Simulation summary

When the (010) surface of diaspore (HAlO2) [Pnma] (7.1 Å film) is calculated with PBE+D3, the electron affinity is 2.54 eV.

We ran DFT-PBEsol on SiC3 [Cc, #9] (remark: doubtful: it includes the strain energy of another functional's geometry) and found that its energy of formation is 0.60 eV per atom.

We ran DFT-PBE on a neutral S vacancy (site 2 of 4) in Mo3ReS8 [Pmm2] (24-atom cell) and found that its density of states within about 0.4 eV of the Fermi level is 0.193 states/eV per atom.

When a neutral O interstitial defect in ordered In0.6Al0.4P [Cm, #8] (30-atom supercell, elemental reference states) is calculated with DFT-PBE, the defect formation energy is -2.35 eV.

When a wurtzite zinc sulfide(11-20) slab [P63mc, #186] (7.7 Å slab) is calculated with PET-MAD-S 1.6 (machine-learned potential), the surface energy is 0.49 J/m².

When a neutral Ge-site vacancy (next to 4 Ge) in ordered Si0.5Ge0.5 [I-4m2, #119] (Si-rich case, periodic cell with 30 atoms) is calculated with DFT-PBE (remark: doubtful: it includes the strain energy of another functional's geometry), the defect formation energy is 2.17 eV.

When Fe substituting for Ru in Ru2ZnSi [P4/mmm] (25% Fe) is calculated with DFT-PBEsol (remark: doubtful: the cell, or its vacuum, may be too small for this result), the mean distance from the doped site to its 13 nearest neighbours is 2.646 Å.

When the (001) surface of cobalt aluminide (CoAl) [C2/m, #12] (3.9 Å slab) is calculated with DFT-r2SCAN, the calculated band gap is 0.00 eV. In experiments on bulk CoAl (Pm-3m), the band gap is 0 eV (metallic, no gap).

When MoIr [P-6m2, #187] is calculated with DFT (LDA), the calculated band gap is 0.00 eV. Experimentally, MoIr (Pmma) has a band gap of 0 eV (a metal, no gap).

We ran DFT-PBEsol on Na8TiSn3O12 [C2] and found that its volume is 11.9 Å³ per atom.

When a TaSiC2(11-20) slab [P3m1, #156] (8.0 Å slab) is calculated with DFT-PBEsol (remark: doubtful: the gap is so narrow that the bands may be crossed or inverted), the calculated smallest direct gap is 0.059 eV.

We ran DFT-PBEsol on an ordered SnS0.5Se0.5(11-20) slab [R-3m, #166] (4.1 Å slab) and found that its mean distance to the nearest neighbour is 2.652 Å, its distance between the film's outermost nuclei is 2.082 Å and its shortest distance between two atoms is 2.619 Å.

We ran PET-OMat-S (machine-learned potential) on a neutral Ge-site vacancy (next to 3 Si and 1 Sn) in Sn4Ge3Si5 [Cm, #8] (36-atom supercell, elemental reference states) and found that its defect formation energy is 1.74 eV.

When a rutile titanium dioxide(001) slab [P42/mnm, #136] (4.4 Å slab) is calculated with HSEsol, the calculated smallest direct gap is 2.916 eV. As measured, bulk TiO2 (rutile, P42/mnm) has a smallest direct gap of 3.2 eV.

We ran DFT-PBE on the (101) surface of Pt2Si [I4/mmm] (9.9 Å film) and found that its surface energy is 1.24 J/m².

We ran SCAN on the (110) surface of disilicon dinitride oxide (Si2N2O) [Cmc21, #36] (18.9 Å slab) (remark: doubtful: it includes the strain energy of another functional's geometry) and found that its surface energy is 2.06 J/m².

When BaSrZrSnO6 [F-43m, #216] is calculated with DFT-r2SCAN, the energy of formation is -3.04 eV per atom.

When ordered SrZr0.5Ti0.5O3 [Fm-3m, #225] is calculated with PBE+U, the volume is 13.3 Å³ per atom.

We ran DFT-PBE on In3Al2As5 [Imm2] and found that its lattice constant a is 4.241 Å, its lattice constant b is 21.25 Å, its lattice constant c is 5.987 Å, its density is 4.759 g/cm³, its mean distance to the nearest neighbour is 2.549 Å and its mean distance from As to its 4 nearest neighbours is 2.600 Å.

When a neutral Na antisite on the Pd site in NaPd3O4 [Pm-3n, #223] (32-atom simulation cell) is calculated with DFT-PBE (remark: doubtful), the density of states within about 0.4 eV of the Fermi level is 0.576 states/eV per atom.

When a neutral Si antisite on the Mo site in ordered W0.5Mo0.5Si2 [P4/mmm, #123] (24-atom supercell, elemental reference states) is calculated with optB88-vdW, the defect formation energy is 5.43 eV.

When a TaMo3N4(10-10) slab [P-3m1, #164] (12.3 Å slab) is calculated with DFT-r2SCAN, the surface energy is 2.25 J/m².

When the (110) surface of LiF [Fm-3m] (7.2 Å film) is calculated with rSCAN, the ionization potential is 7.55 eV. In experiments on LiF (Fm-3m), the ionisation energy is 12 eV (photoemission threshold, Eg + Ea).

When Cr replacing Ni in hexagonal perovskite rubidium nickel chloride (1/6 substitution) is calculated with DFT-PBEsol, the net spin moment of the cell is 12 μB.

We ran DFT-HSE06 on an In2GaAs3(100) slab [Imm2, #44] (8.4 Å slab) and found that its ionization potential is 5.30 eV.

When an orthorhombic zinc germanium nitride(100) slab (8.3 Å slab) is calculated with optB88-vdW, the ionization potential is 5.81 eV.

We ran PET-OMat-S (machine-learned potential) on the (100) surface of PbSnS2 [C2/m] (8.2 Å film) and found that its surface energy is 0.17 J/m².

We ran DFT-r2SCAN on a 2D form of antimony oxybromide (SbOBr) and found that its ionization potential is 7.02 eV.

When Ta replacing Re in cubic rhenium trioxide [Pm-3m, #221] (1/8 substitution) is calculated with RPBE (remark: doubtful: the k-mesh, or the interpolation on it, may be too coarse), the density of states within about 0.4 eV of the Fermi level is 0.237 states/eV per atom.

We ran DFT-PBEsol on a neutral Li antisite on the Nb site in LiGeNbO5 [Pnma, #62] (32-atom supercell, elemental reference states) (remark: doubtful: it includes the strain energy of another functional's geometry) and found that its defect formation energy is 12.30 eV.

When Te substituting for Sb in In3P2Sb [P3m1] (under +2% of biaxial strain in the (0001) plane ({111} on the underlying cubic axes), 1 in 4) is calculated with DFT-PBEsol (remark: doubtful), the lattice constant c is 10.54 Å.

When the (11-20) surface of calcium zirconate (CaZrO3) [P3m1, #156] (3.5 Å slab) is calculated with DFT-PBE, the surface energy is 0.90 J/m².